At the DFT (r2SCAN) level, Ca2Hf3S8 (C2/m) shows a first-neighbor distance r(Hf–S) of 2.47 Å and a first-neighbor distance r(Ca–S) of 2.82 Å.
At the r²SCAN+rVV10 level, BiAsN (Cm, monoclinic) shows a smallest nitrogen–nitrogen separation d_min of 1.10 Å and a first-neighbor distance r(Bi–As) of 2.76 Å.
At the DFT (r2SCAN) level, Na₄Be₃O₅ (C2/c, monoclinic) shows a first-neighbor distance r(Be–O) of 1.49 Å and a first-neighbor distance r(Na–O) of 2.24 Å.
At the DFT (r2SCAN) level, Mg₂PBr (R-3m, rhombohedral) shows a first-neighbor distance r(Mg–P) of 2.56 Å and a first-neighbor distance r(Mg–Br) of 3.05 Å.
According to DFT (r2SCAN), Y6Al2ON (Fm-3m) has a first-neighbor distance r(Y–N) of 2.35 Å, a first-neighbor distance r(Y–O) of 2.39 Å and a first-neighbor distance r(Y–Al) of 3.35 Å.
According to r²SCAN+U, Zn₃Fe₂O₇ (Cmc2₁, orthorhombic) has a first-neighbor distance r(Fe–O) of 1.84 Å and a first-neighbor distance r(Zn–O) of 1.98 Å.
According to DFT (r2SCAN), BaAlSi (P63/mmc) has a first-neighbor distance r(Al–Si) of 2.48 Å, a first-neighbor distance r(Ba–Al) of 3.59 Å and a first-neighbor distance r(Ba–Si) of 3.59 Å.
At the r²SCAN+rVV10 level, Tl2PbCeS4 (P2/m) shows a first-neighbor distance r(Ce–S) of 2.69 Å, a first-neighbor distance r(Pb–S) of 2.93 Å and a first-neighbor distance r(Tl–S) of 3.12 Å.
According to DFT (r2SCAN), Mg₂NbIr₅B₂ (P4/mbm, tetragonal) has a first-neighbor distance r(Ir–B) of 2.17 Å, a first-neighbor distance r(Nb–Ir) of 2.67 Å and a first-neighbor distance r(Mg–B) of 2.73 Å.
At the DFT (r2SCAN) level, W3Mo (Cmmm) shows a first-neighbor distance r(W–Mo) of 2.74 Å and a smallest tungsten–tungsten separation d_min of 2.74 Å.
At the DFT (r2SCAN) level, La₂Pt₆P (C2/m, monoclinic) shows a first-neighbor distance r(Pt–P) of 2.41 Å and a first-neighbor distance r(La–Pt) of 2.97 Å.
At the DFT (r2SCAN) level, CaMgP (I4/mmm, tetragonal) shows a first-neighbor distance r(Mg–P) of 2.82 Å and a first-neighbor distance r(Ca–P) of 2.98 Å.